orthorhombic BiV₃O₉ (C222₁) was studied in r2SCAN, where its 6s-projected electron count per Bi site in the occupied bands equals 1.8, its Bi 6s-band center vs. VBM (occupied states) equals -7.54 eV, its 6p-projected electron count per Bi site in the occupied bands equals 1.1, its Bi 6p-band center vs. VBM (occupied states) equals -3.70 eV, its 3d-projected electron count per V site in the occupied bands equals 2.9 and its V 3d-band center vs. VBM (occupied states) equals -3.23 eV.
Within r2SCAN, Cu12Ga3Ge (P4/mmm) is found to have a 3d-projected electron count per Cu site in the occupied bands of 9.7, a barycentre of the filled part of the Cu 3d band referenced to the Fermi energy of -3.43 eV, a 4s-projected electron count per Ga site in the occupied bands of 1.3, a barycentre of the filled part of the Ga 4s band referenced to the Fermi energy of -7.23 eV, a 4p-projected electron count per Ga site in the occupied bands of 2.8 and a barycentre of the filled part of the Ga 4p band referenced to the Fermi energy of -4.14 eV.